Simulation summary

crystal & space group & case & functional & remark & result \\
\hline
Br6K2Ru & No. 12 & (001) facet, 11.8 Å thick film & r2SCAN+D3(BJ) & - & ionization potential 5.69 eV \\
Al6CuLa2Si4 & No. 166 & Sr atom occupying a La lattice site, sublattice concentration 1/8 & HSE & - & density of states within about 0.4 eV of the Fermi level 0.222 states/eV per atom \\
Nb3V8Mo & P3m1 & Ta substituting for Nb (next to 4 Nb and 12 V), 1 in 9 & HSE & - & substitution energy -0.28 eV \\
Pt8Ti & No. 139 & - & optB88-vdW & - & density of states within about 0.4 eV of the Fermi level 0.842 states/eV per atom \\
Cd2Hg4Mg2SeTe7 & No. 107 & - & PET-OMat-S (machine-learned potential) & - & shear modulus (Hill average) 16.95 GPa; Young's modulus (Hill average) 44.87 GPa; highest zone-centre vibration of the computed cell 205.5 cm⁻¹; Poisson's ratio (Hill average) 0.324; longitudinal speed of sound in a polycrystal 2.934 km/s; transverse speed of sound in a polycrystal 1.498 km/s \\
IrNiCu2Al4 & Cmm2 & neutral Ir vacancy, 32-atom cell, from the pure elements & GGA-PBEsol & - & formation energy 2.90 eV \\
Hf3Zr4CN6 & P1 & neutral N vacancy (site 2 of 6), 28-atom cell & HSE & - & density of states within about 0.4 eV of the Fermi level 0.248 states/eV per atom \\
SiGeS4 & I41/a & - & TASK & - & mean electron effective mass 0.48 electron masses \\
In6Se7S & R-3m & middle pair & r2SCAN+D3(BJ) & - & shortest distance between the two S atoms 5.638 Å \\
LaPSZn & No. 166 & (11-20) facet, 4.3 Å thick film & GGA-PBEsol & - & ionization potential 4.68 eV \\
L10 IrTa & - & Nb atom occupying a Ta lattice site, 25% Nb doping & WC & - & density of states within about 0.4 eV of the Fermi level 0.776 states/eV per atom \\
CuPt3Sc2Si4 & No. 115 & neutral Sc on the Pt site (5-fold site), 40-atom cell, chemical potentials of the pure elements & r²SCAN & - & formation energy 3.26 eV \\
barium metavanadate & No. 21 & Ti atom occupying a vanadium lattice site (site 1 of 2), sublattice concentration 1/6 & TASK & - & net spin moment of the cell 1 μB; largest spin moment on one atom 0.488 μB \\
hexagonal PtSn & - & Ti atom occupying a Pt lattice site, sublattice concentration 1/16 & HSE & doubtful: it includes the strain energy of another functional's geometry & substitution energy 1.55 eV \\
Ti2Pt2Pd & P4/mbm & (100) surface, 10.9 Å film & GGA-PBEsol & - & work function 4.37 eV \\
GePd5 & No. 12 & (110) facet, 13.3 Å thick film & r2SCAN+SOC & - & work function 4.99 eV \\